Computed values

OSiO* → SiO* + O* on the Si-terminated C54-TiSi₂(111) surface by optB88-vdW//rev-vdW-DF2 (remark: the same calculation in rev-vdW-DF2 missed its lab check; the surface itself rearranges) -> activation barrier relative to the adsorbed reactant 0.46 eV
the reaction Mo((CH3)3CN)2Cl* → Mo((CH3)3CN)Cl* + (CH3)3CN* on Mo(110) by optB88-vdW//rev-vdW-DF2 (remark: the same calculation in rev-vdW-DF2 missed its lab check; the saddle has no imaginary mode on a rigid slab) -> activation barrier relative to the adsorbed reactant 0.24 eV
the reaction CH3CH(CH3)CH3* → CH3C(CH3)CH3* + H* on Mo/N-terminated β-Mo2N(001) by rev-vdW-DF2 (remark: this method missed its lab check) -> activation barrier relative to the adsorbed reactant 0.86 eV, E_TS relative to the gas-phase reactant 0.32 eV
elementary step SiHCH₃* + * → SiCH₃* + H* on Cu(111) by r2SCAN+rVV10//rev-vdW-DF2 (remark: the same calculation in rev-vdW-DF2 missed its lab check) -> activation barrier relative to the adsorbed reactant 0.22 eV
reaction Ni(Cp)* → Ni* + (Cp)* on Al/Ni-terminated NiAl(110) precovered with 2.1 I per nm², 0.94 nm² cell by RPBE//rev-vdW-DF2 (remark: only an estimate, as no saddle converged) -> activation barrier relative to the adsorbed reactant 1.90 eV, E_TS − E(separately adsorbed products) 0.47 eV, transition-state destabilization relative to the clean surface, both energies referenced to the gas (positive = less stable) -0.11 eV
the reaction Ir(EtCp)* → Ir* + (EtCp)* on Al/Ir-terminated IrAl(110) by r2SCAN+rVV10//rev-vdW-DF2 (remark: the same calculation in rev-vdW-DF2 missed its lab check; the barrier may be too low, as DFT didn't follow the whole path; a much lower path may exist; DFT didn't follow the whole path) -> activation barrier relative to the adsorbed reactant 2.34 eV
Al(C₂H₅)F₂* → Al(C₂H₅)F* + F* on Al/Co-terminated CoAl(110) by optB88-vdW//rev-vdW-DF2 (remark: the same calculation in rev-vdW-DF2 missed its lab check) -> activation barrier relative to the adsorbed reactant 0.62 eV, E_TS relative to the gas-phase reactant -1.23 eV
elementary step CH₂CHCH₂* + * → CH₂CHCH* + H* on Ir(211) by rev-vdW-DF2 (remark: this method missed its lab check) -> activation barrier relative to the adsorbed reactant 0.57 eV
fragmentation of surface-bound Ti(CH₃CH(CH₃)O) into adsorbed atomic titanium and adsorbed CH₃CH(CH₃)O on the aluminum-terminated Al₃Ti(110) facet by r2SCAN+rVV10//rev-vdW-DF2 (remark: the same calculation in rev-vdW-DF2 missed its lab check; the program warned about an electronic state) -> activation barrier relative to the adsorbed reactant 1.07 eV
reaction Nb(N(CH3)2)5* → Nb(CH3NCH2)(N(CH3)2)4* + H* on Si-terminated NbSi2(10-12) by RPBE//rev-vdW-DF2 (remark: the reactant is unbound in this method, so this means little; the top lies below the separated reactants or products) -> activation barrier relative to the adsorbed reactant -0.09 eV
decomposition of adsorbed SiCl₃OCH(CH₂N(CH₃)₂)(CH₃) to adsorbed SiCl₂OCH(CH₂N(CH₃)₂)(CH₃) and an adsorbed chlorine atom on the silicon-terminated (111) surface of NiSi₂ by RPBE//rev-vdW-DF2 (remark: the reactant is unbound in this method, so this means little) -> activation barrier relative to the adsorbed reactant 1.13 eV
dissociation of adsorbed (CH₃)₃CN into CH₃C(CH₂)(CH₃)N* and H* on Si-terminated t-MoSi₂(112) (tetragonal) by RPBE//rev-vdW-DF2 -> activation barrier relative to the adsorbed reactant 1.85 eV